Computed values

LaBiO4 (space group P21/c), F substituting for O (site 4 of 4), 1 in 16
functional: SevenNet-l3i5 (machine-learned potential)
substitutional energy: -2.08 eV

orthorhombic GaLaO3, S_O center (site 2 of 2), on 1 of 24 sublattice sites
functional: DFT-r2SCAN
lattice parameter a: 5.583 Å
b-axis length: 7.817 Å
c-axis length: 5.596 Å
avg. dopant–NN distance (2 neighbors): 2.221 Å
lattice volume change on a per-atom basis: 3.251 %

Ga3Ir4NiY2 (space group C222), Rh_Ir center (site 1 of 3), on 1 of 12 sublattice sites
functional: PET-OMat-S (machine-learned potential)
substitutional energy: -0.30 eV

Se5SiY5(100) (space group C2/m), film thickness 12.1 Å
functional: DFT-PBEsol
theoretical band gap: 0.00 eV

Mo7Nb (space group R-3m), neutral V_Mo center (site 3 of 3), Mo-rich case, periodic cell with 32 atoms
functional: DFT-PBEsol
formation energy E_f: 3.62 eV

Hf2Co6B, (111) film, about 9 Å thick (on the ordered crystal's own axes), with Fe for the outermost Co
functional: DFT-r2SCAN
theoretical band gap: 0.00 eV

KO8P2Sb (space group R-3), As_O center (4-fold site), on 1 of 32 sublattice sites
functional: TASK
total spin moment m_s of the cell: 1 Bohr magnetons
maximum local spin moment: 0.424 Bohr magnetons

GaO4Ta (space group I41md)
functional: MACE-MPA-0 (machine-learned potential)
softest optical mode frequency at q = 0 (negative if unstable): 96.02 1/cm

AuCu2Sn3 (space group P-3m1), neutral V_Sn center (site 1 of 3), 36-site supercell
functional: r2SCAN+D3(BJ)-ATM
electronic DOS in a window of about ±0.4 eV centered on the Fermi energy: 0.336 states/eV per atom

MgO10P2Sb2 (space group P1), C_P center (site 1 of 2), on 1 of 6 sublattice sites
functional: HLE17
total spin moment m_s of the cell: 1.014 Bohr magnetons
maximum local spin moment: 0.264 Bohr magnetons

MoNNb(11-20) (space group P3m1), film thickness 4.6 Å
functional: WC
electronic DOS in a window of about ±0.2 eV centered on the Fermi energy: 1.095 states/eV per atom

CoPt3(100) (space group I4/mmm), film thickness 7.6 Å
functional: r2SCAN+rVV10
magnetic moment: 0.77 Bohr magnetons per atom

InMn4Nb (space group F-43m), Pb_In center, on 1 of 4 sublattice sites
functional: DFT-HSE06
electronic DOS in a window of about ±0.4 eV centered on the Fermi energy: 0.448 states/eV per atom
degree of spin polarisation around E_F: -22.62 %
total spin moment m_s of the cell: 53.94 Bohr magnetons
maximum local spin moment: 3.684 Bohr magnetons

Ta3W3C2N4 (space group P3m1)
functional: DFT-PBEsol
K_0: 383 GPa

Ge7Sn (space group Imm2)
functional: DFT-r2SCAN
electronic DOS in a window of about ±0.4 eV centered on the Fermi energy: 0.051 states/eV per atom

Se5TeZn6 (space group C2)
functional: Stillinger-Weber (force field)
modulus of rigidity (Hill average): 25.30 GPa
E_VRH: 69.39 GPa
highest zone-center phonon frequency of the computed cell: 292.8 1/cm
ZnTe–ZnSe mixing energy (P6422 endmembers as reference): 13.65 meV/atom
Hill-averaged Poisson ratio: 0.371
speed of sound (longitudinal, polycrystalline): 4.711 km s⁻¹